Simulation summary

r2SCAN+rVV10 with HSE06 band edges run on rock-salt KF(100) on top of monoclinic La2Si2O7(011) finished: valence offset (film less substrate) = -2.77 eV, conduction offset (film less substrate) = -1.32 eV
r2SCAN+rVV10 run on film of orthorhombic BaPd(010) on cubic KCl(100) finished: shortest distance across = 3.18 Å, interface dipole = 0.827 eV
DFT (r2SCAN) run on sapphire (alumina) finished: shear modulus = 165 GPa, Young's modulus = 407 GPa; vs measured: shear modulus 163 GPa (ceramic, pore-free), Young's modulus 390 GPa (α, ceramic)
DFT (r2SCAN) run on HfTa3Ni3Al5 [Cm, monoclinic] finished: energy of formation = -0.53 eV/atom
DFT (r2SCAN) run on zirconium monotelluride (ZrTe) [I41md, tetragonal] finished: shear modulus = 56 GPa, Young's modulus = 142 GPa
r2SCAN+rVV10 run on Ti(0001)/AlF3(01−12) (rhombohedral trifluoride structure) (remark: this method failed a lab check: a work of adhesion's change between two substrates) finished: work of separation = 1.39 J/m², work of adhesion (at most twice the metal's surface energy) = 1.39 J/m², contact angle = 115 degrees
DFT (r2SCAN) run on BeGa2SnP4 (103) [I-42m, tetragonal] finished: surface energy = 1.07 J/m2
r2SCAN+rVV10 with HSE06 band edges run on cubic NaBr(100) on top of cubic Mg3NF3(100) finished: valence offset (film less substrate) = -0.449 eV, conduction offset (film less substrate) = -0.594 eV